(CH3)3CNH2 adsorbed on Hf/N-terminated HfN(100)
functional: rev-vdW-DF2
shortest N-Hf distance (adsorbate N, surface Hf): 2.41 Å
intra-adsorbate C–C bond length: 1.53 Å
C–N bond distance in the adsorbate: 1.50 Å